DFT results

r²SCAN predicts that Y2Ir3Zn (R-3m, No. 166) has an ε″ (interband, 3 eV) of 14 and an ε″ (interband, 5 eV) of 7.1.
r²SCAN gives La3Ir2Cu3 (Cmcm) an ε″ (interband, 0.5 eV) of 79, an ε″ (interband, 0.75 eV) of 44, an ε″ (interband, 1 eV) of 32, an ε″ (interband, 1.25 eV) of 27, an ε″ (interband, 1.5 eV) of 23 and an ε″ (interband, 2 eV) of 21.
r²SCAN gives AcPt3Zn2 (P6/mmm, No. 191) an ε″ (interband, 3 eV) of 9.4 and an ε″ (interband, 5 eV) of 6.9.
r²SCAN predicts that YRhGa4Al (P4/mmm, No. 123) has an ε″ (interband, 3 eV) of 18 and an ε″ (interband, 5 eV) of 9.9.
r²SCAN gives Sc3Pd4In (R-3m, No. 166) an ε″ (interband, 0.5 eV) of 127, an ε″ (interband, 0.75 eV) of 51, an ε″ (interband, 1 eV) of 24, an ε″ (interband, 1.25 eV) of 12, an ε″ (interband, 1.5 eV) of 8.9 and an ε″ (interband, 2 eV) of 6.4.
r²SCAN gives Sr2ScPt4Sn3 (P-4m2, No. 115) an ε″ (interband, 0.5 eV) of 68, an ε″ (interband, 0.75 eV) of 53, an ε″ (interband, 1 eV) of 35, an ε″ (interband, 1.25 eV) of 21, an ε″ (interband, 1.5 eV) of 18 and an ε″ (interband, 2 eV) of 7.9.
r²SCAN predicts that Li2HfPd2 (I4/mmm, No. 139) has an ε″ (interband, 3 eV) of 7.5 and an ε″ (interband, 5 eV) of 6.6.
r²SCAN predicts that MoRh2Pt2 (C2/m, No. 12) has an ε″ (interband, 0.5 eV) of 150, an ε″ (interband, 0.75 eV) of 96, an ε″ (interband, 1 eV) of 67, an ε″ (interband, 1.25 eV) of 54, an ε″ (interband, 1.5 eV) of 57 and an ε″ (interband, 2 eV) of 50.
r²SCAN predicts that Sc6Te3SeS2 (C2/m, No. 12) has an ε″ (interband, 3 eV) of 5.4 and an ε″ (interband, 5 eV) of 7.8.
r²SCAN predicts that Sc2ZrAlO (P4/mmm, No. 123) has an ε″ (interband, 3 eV) of 12 and an ε″ (interband, 5 eV) of 5.5.
r²SCAN predicts that BaPt2Al3 (Cmcm, No. 63) has an ε″ (interband, 3 eV) of 11 and an ε″ (interband, 5 eV) of 6.9.
r²SCAN predicts that Pd5Pt5Cu2 (C2/m, No. 12) has an ε″ (interband, 3 eV) of 11 and an ε″ (interband, 5 eV) of 4.5.
r²SCAN predicts that La2Pt4GeSi3 (P-4m2, No. 115) has an ε″ (interband, 3 eV) of 9.8 and an ε″ (interband, 5 eV) of 8.5.
r²SCAN predicts that Pd9AuBi2 (P4/mmm) has an ε″ (interband, 0.5 eV) of 61, an ε″ (interband, 0.75 eV) of 58, an ε″ (interband, 1 eV) of 72, an ε″ (interband, 1.25 eV) of 58, an ε″ (interband, 1.5 eV) of 44 and an ε″ (interband, 2 eV) of 29.
r²SCAN predicts that Zr3Al5 (I4/mmm, No. 139) has an ε″ (interband, 3 eV) of 17 and an ε″ (interband, 5 eV) of 13.
r²SCAN predicts that SrNi6Cu6 (Immm, No. 71) has an ε″ (interband, 0.5 eV) of 86, an ε″ (interband, 0.75 eV) of 52, an ε″ (interband, 1 eV) of 35, an ε″ (interband, 1.25 eV) of 30, an ε″ (interband, 1.5 eV) of 23 and an ε″ (interband, 2 eV) of 17.